DFT results

rev-vdW-DF2 gives Ti(HN(CH3)2)(N(CH3)2)(NH2)Cp adsorbed on N/Ti-terminated TiN(100) a net adsorbate charge (Bader partitioning of the electron density) of -0.23 e, an adsorption-induced work function change at a coverage of one adsorbate per 1.34 nm² of -0.36 eV and a highest-frequency harmonic mode of the adsorbate of 3422 1/cm. scalar-relativistic Hartree-Fock gives an isolated pair of neutral Tc and Sn atoms (lowest electronic state found, relative to the separate atoms) (remark: not checked against measurements) an E_int at R = 0.35 Å of 8455.2 eV, an E_int at R = 0.4 Å of 5804.5 eV, an E_int at R = 0.45 Å of 4166.5 eV, an E_int at R = 0.5 Å of 3092.2 eV, an E_int at R = 0.6 Å of 1779.2 eV and an E_int at R = 0.7 Å of 1028.5 eV.